Calculated properties

Ag2ZrCl6 [R-3], biaxial ε∥ = +2%, (0001) plane; MGGAC; calculated energy gap 3.08 eV
KAg2SbSe3S [Cm]; HSE06; calculated energy gap 1.26 eV
Nb2Os [P-3m1]; MS2; calculated energy gap 0.00 eV
RbMoTeO6 [P312], uniaxial [0001] strain of -0.5%; WC; calculated energy gap 0.00 eV
Pd2AuZn3 [P4/mmm], +1.5% biaxial strain in the (001) plane; HSE06; calculated energy gap 0.00 eV
ZnSbP [P3m1], same cell size and shape as HgSbP; HSE06; calculated energy gap 0.00 eV
Ti2PtS4Se2 [C2/m], same cell size and shape as Sn2PtS4Se2; rVV10; calculated energy gap 0.00 eV
Li2HgSiSe2Te2 [Fmm2], applied [010]–[100] shear of +1.2%; HSE06; calculated energy gap 1.36 eV
Mg3Sb2O8 [R-3m]; r²SCAN+D3(BJ); calculated energy gap 2.16 eV
ordered Ti0.5Zr0.5Ni [Amm2], same cell size and shape as ScZrNi2; revTPSS; calculated energy gap 0.00 eV
Y2CN2O2 [P63/mmc]; DD-RSH-CAM; calculated energy gap 6.29 eV
NaGaPbO4 [I-4]; HSE06; calculated energy gap 2.93 eV